| formula | space group | theory | result |
|---|---|---|---|
| Ba2AlGe2 | P42/mmc | r²SCAN | density 5.10 g/cc; E_hull (compound itself excluded from the hull) 366 meV per atom; cohesive energy (E_coh) 3.35 eV/atom; density of states at the Fermi energy 0.46 per eV per atom |
| Ti7Nb3Ga3Sb3 | P-62m | r2SCAN+rVV10 | density 7.06 g/cc; E_hull (compound itself excluded from the hull) 80 meV per atom; cohesive energy (E_coh) 5.02 eV/atom; density of states at the Fermi energy 0.61 per eV per atom |
| KCuThS3 | Cmcm | r²SCAN | density 4.75 g/cc; E_hull (compound itself excluded from the hull) -28 meV per atom; cohesive energy (E_coh) 4.94 eV/atom |
| thorium magnesium carbide (ThMgC) | #129 | vdW-DF3-opt2 | density 7.42 g/cc; E_hull (compound itself excluded from the hull) -17 meV per atom; density of states at the Fermi energy 0.27 per eV per atom |